Calculated properties

Calculations on CaMgTe2 in R-3m with G0W0 with spin-orbit coupling yield a calculated band-gap energy of 3.02 eV.